Calculated properties

Within LAK on r2SCAN geometries, an O atom (neighbours Ga at 1.84 Å (which has 4 O), In at 2.09 Å (5 O), In at 2.13 Å (4 O); 2.38 Å from the defect) at an O vacancy (charge +1; the missing O was bonded to 2 In, 1 Ga and 1 Zn; nearest metals In at 1.8 Å, In at 2.1 Å, Ga at 2.1 Å, Zn at 2.7 Å and In at 3.1 Å) in InGaZnO4 with an amorphous structure (remark: a learned potential made the glass) is found to have a s-orbital spin population in the atom's PAW sphere of 0.008 electrons and a p-electron spin moment of the atom within its PAW sphere of 0.080 electrons.
Within HSE06 on r2SCAN geometries, an In atom (neighbours O at 2.06, 2.11, 2.14, 2.19, 2.23 and 2.49 Å; nearest metal Ga at 3.07 Å; 3.96 Å from the defect) at an O vacancy (charge +1; the missing O was bonded to 2 Ga; nearest metals Ga at 1.9 Å, Ga at 2.4 Å, Zn at 2.7 Å, Ga at 2.9 Å and Zn at 3.0 Å) in amorphous indium gallium zinc oxide with an atomic ratio of In:Ga:Zn = 1:4:1 (remark: a learned potential made the glass; this form is never the stable one in HSE06) is found to have a s-orbital spin population in the atom's PAW sphere of 0.003 electrons, a p-electron spin moment of the atom within its PAW sphere of 0.000 electrons and a d component of the site-projected spin magnetisation (PAW sphere) of 0.000 electrons.